DFT results

[transition-state theory on rev-vdW-DF2//r²SCAN+rVV10] amorphous Si₃N₄ surface with 4.3 NH₂ nm⁻² and 4.3 NH nm⁻², reaction N-H* + WCl5 → N-WCl4* + HCl at a full inhibitor layer of acetylacetone (enol) (bound by Hacac + NH2* → C5H7O2* + NH3; 3.4 per nm²), less one molecule per cell,, lateral cell area 1.16 nm², under 10 Pa of gas (remark: not checked against measurements; from a constrained structure, not a true saddle; its edge-sharing tetrahedra may be unusually reactive; one patch of a glass that a learned potential made; the slab has a lower form; the true top may be higher; with estimated vibrations): Arrhenius activation energy of the reaction from the adsorbed state (400 °C) = 2.13 eV, log10 of the rate constant of the reaction from the adsorbed state in s⁻¹ (400 °C) = -2.7, log10 of the reaction probability per collision (400 °C) = -9.5
[transition-state theory on r²SCAN+rVV10] bare W(110), reaction Mo(MeCp)(CO)2(NO) → O* + C8H7MoNO2* (Mo(MeCp)(CO)2(NO) = dicarbonyl(methylcyclopentadienyl)(nitrosyl)molybdenum) at a full inhibitor layer of acetic acid (bound by AcOH → C2H3O2* + ½ H2; 7.4 per nm²), less one molecule per cell,, 1.48 nm² cell, gas at 10 Pa (remark: not checked against measurements; with estimated vibrations): Arrhenius activation energy of the reaction from the adsorbed state (250 °C) = 1.51 eV, log10 of the prefactor of the reaction from the adsorbed state in s⁻¹ (250 °C) = 8.9, log10 of the rate constant of the reaction from the adsorbed state in s⁻¹ (250 °C) = -5.7, log10 of the reaction probability per collision (250 °C) = -20.0
[transition-state theory on optB88-vdW//r²SCAN+rVV10] bare ruthenium(0001), reaction Si(nPr)(OMe)3 → C6H15O3Si* + H* (by C-H scission; Si(nPr)(OMe)3 = trimethoxy(propyl)silane), lateral cell area 1.01 nm², under 10 Pa of gas (remark: r2SCAN+rVV10 missed its lab check on sticking probabilities; with estimated vibrations): Arrhenius activation energy of the reaction from the adsorbed state (250 °C) = 0.53 eV, log10 of the rate constant of the reaction from the adsorbed state in s⁻¹ (250 °C) = 5.9, log10 of the reverse rate constant in s⁻¹ (250 °C) = 3.8, log10 of the reaction probability per collision (250 °C) = -0.2
[transition-state theory on r²SCAN+rVV10] non-crystalline HfO₂ with 6.7 surface OH groups per square nanometer, reaction O-H* + Ru(tmm)(CO)3 → O-Ru(CO)3(tmm·H)* (Ru(tmm)(CO)3 = tricarbonyl(trimethylenemethane)ruthenium) at a full inhibitor layer of trimethoxy(propyl)silane (bound by Si(nPr)(OMe)3 + H* → SiC5H13O2* + CH4O; 2.5 per nm²), less one molecule per cell,, lateral cell area 1.19 nm², under 10 Pa of gas (remark: not checked against measurements; one patch of a glass that a learned potential made; with estimated vibrations): Arrhenius activation energy of the reaction from the adsorbed state (250 °C) = 1.37 eV, log10 of the prefactor of the reaction from the adsorbed state in s⁻¹ (250 °C) = 11.9, log10 of the rate constant of the reaction from the adsorbed state in s⁻¹ (250 °C) = -1.3, log10 of the reaction probability per collision (250 °C) = -13.2
[transition-state theory on r²SCAN+rVV10] methylated a-SiO₂ (SiOCH model) with 2.8 Si-CH₃ and 1.4 OH per nm², reaction O-H* + Si(nPr)(OMe)3 → O-Si(nPr)(OMe)2* + MeOH (Si(nPr)(OMe)3 = trimethoxy(propyl)silane), lateral cell area 1.45 nm², under 10 Pa of gas (remark: this method missed its lab check on sticking probabilities; one patch of a glass that a learned potential made; the saddle covers only part of the step; the slab may have a lower form): Arrhenius activation energy of the reaction from the adsorbed state (250 °C) = 1.17 eV, log10 of the prefactor of the reaction from the adsorbed state in s⁻¹ (250 °C) = 10.7, log10 of the rate constant of the reaction from the adsorbed state in s⁻¹ (250 °C) = -0.5, log10 of the reverse rate constant in s⁻¹ (250 °C) = -1.5, log10 of the reaction probability per collision (250 °C) = -11.6
[transition-state theory on HSE06-D3(BJ)//r²SCAN+rVV10] non-crystalline TiO₂ with 4.1 surface OH groups per square nanometer, reaction O-H* + HfCl4 → O-HfCl3* + HCl at a full inhibitor layer of acetic acid (bound by AcOH + OH* → C2H3O2* + H2O; 4.1 per nm²), less one molecule per cell,, lateral cell area 1.46 nm², under 10 Pa of gas (remark: not checked against measurements; one patch of a glass that a learned potential made; with estimated vibrations): Arrhenius activation energy of the reaction from the adsorbed state (250 °C) = 0.56 eV, log10 of the rate constant of the reaction from the adsorbed state in s⁻¹ (250 °C) = 7.7, log10 of the reverse rate constant in s⁻¹ (250 °C) = 11.8, Arrhenius activation energy of desorption of the gaseous product (250 °C) = 0.31 eV, log10 of the rate constant of desorption of the gaseous product in s⁻¹ (250 °C) = 12.8, log10 of the reaction probability per collision (250 °C) = 0.0
[transition-state theory on HSE06-D3(BJ)//r²SCAN+rVV10] Si(100)-(2×1), with one H on each dimer atom, carrying the product of Mo(CO)6 → Mo(CO)5* + CO, reaction Mo(CO)5* + H2 → Mo(CO)4(H2)* + CO, lateral cell area 1.18 nm², under 10 Pa of gas (remark: not checked against measurements; a lower path may exist; the ligand could probably leave far faster unaided): Arrhenius activation energy of the reaction from the adsorbed state (250 °C) = 1.45 eV, log10 of the rate constant of the reaction from the adsorbed state in s⁻¹ (250 °C) = -1.7, log10 of the reverse rate constant in s⁻¹ (250 °C) = 8.3, log10 of the reaction probability per collision (250 °C) = -13.8
[transition-state theory on optB88-vdW//r²SCAN+rVV10] amorphous Al2O3 with 7.2 OH per nm², reaction [C2H5S]* + MoO2Cl2 → Cl* + [C2H5S]MoO2Cl at a full inhibitor layer of ethanethiol (bound by EtSH + OH* → C2H5S* + H2O; 4.5 per nm²), 1.11 nm² cell, gas at 10 Pa (remark: not checked against measurements; one patch of a glass that a learned potential made; the slab has a lower form; with estimated vibrations): Arrhenius activation energy of the reaction from the adsorbed state (400 °C) = 0.57 eV, log10 of the rate constant of the reaction from the adsorbed state in s⁻¹ (400 °C) = 9.0, log10 of the reverse rate constant in s⁻¹ (400 °C) = 8.7, log10 of the reaction probability per collision (400 °C) = -2.9
[transition-state theory on optB88-vdW//r²SCAN+rVV10] bare copper(100), reaction HfCl4 → HfCl3* + Cl* at a full inhibitor layer of aniline (bound by aniline → C6H6N* + ½ H2; 3.9 per nm²), lateral cell area 1.01 nm², under 10 Pa of gas (remark: not checked against measurements; the inhibitors move aside, over an unknown barrier; the top may be a constrained point on the way into the layer; with estimated vibrations): Arrhenius activation energy of the reaction from the adsorbed state (250 °C) = 0.90 eV, log10 of the rate constant of the reaction from the adsorbed state in s⁻¹ (250 °C) = 4.2, log10 of the reverse rate constant in s⁻¹ (250 °C) = 4.7, log10 of the forward rate per site in s⁻¹, ignoring the reverse reaction (250 °C) = -2.0
[transition-state theory on optB88-vdW//r²SCAN+rVV10] clean TiN (100) facet, reaction MoF6 → MoF5* + F* at a full inhibitor layer of aniline (bound by aniline → C6H6N* + ½ H2; 4.5 per nm²), less one molecule per cell,, lateral cell area 1.78 nm², under 10 Pa of gas (remark: not checked against measurements; from a constrained structure, not a true saddle; the adsorbed precursor is ionized, so this holds only at about one per cell; the rate leaves out the wait in a deeper state, so may be far too fast; the top may be a constrained point on the way into the layer; with estimated vibrations): Arrhenius activation energy of the reaction from the adsorbed state (400 °C) = 0.11 eV, log10 of the rate constant of the reaction from the adsorbed state in s⁻¹ (400 °C) = 11.3
[transition-state theory on optB88-vdW//r²SCAN+rVV10] OH-covered Cu₂O(100) (5.6 bridging OH per nm²), a model for native Cu oxide, reaction [C2H5O]* + MoCl5 → Cl* + [C2H5O]MoCl4 at a full inhibitor layer of ethanol (bound by EtOH + OH* → C2H5O* + H2O; 5.6 per nm²), less one molecule per cell,, lateral cell area 1.43 nm², under 10 Pa of gas (remark: not checked against measurements; from a constrained structure, not a true saddle; with estimated vibrations): Arrhenius activation energy of the reaction from the adsorbed state (400 °C) = 0.69 eV, log10 of the rate constant of the reaction from the adsorbed state in s⁻¹ (400 °C) = 8.4, log10 of the reaction probability per collision (400 °C) = 0.0
[transition-state theory on r²SCAN+rVV10] bare molybdenum(110), reaction [C6H5N]H* + Mo(NMe2)4 → [C6H5N]Mo(NMe2)3* + HNMe2 (Mo(NMe2)4 = tetrakis(dimethylamido)molybdenum) at a full inhibitor layer of aniline (bound by aniline → C6H6N* + ½ H2; 2.6 per nm²), lateral cell area 1.54 nm², under 10 Pa of gas (remark: not checked against measurements; with estimated vibrations): Arrhenius activation energy of the reaction from the adsorbed state (250 °C) = 1.58 eV, log10 of the prefactor of the reaction from the adsorbed state in s⁻¹ (250 °C) = 9.4, log10 of the rate constant of the reaction from the adsorbed state in s⁻¹ (250 °C) = -5.8, log10 of the reverse rate constant in s⁻¹ (250 °C) = 1.7, log10 of the reaction probability per collision (250 °C) = -18.2